r²SCAN+rVV10 predicts that Na2CdGeSe4 [No. 121] has a net magnetic moment of 0.00 μB per atom.
HSE06 predicts that Cs2Hf2O5 [No. 12] has a calculated band gap of 5.39 eV.
HSE06 gives BaPdS6 [No. 84] a calculated least direct gap of 1.89 eV.
r²SCAN predicts that ZrH [No. 227] has a formation energy of -0.35 eV per atom.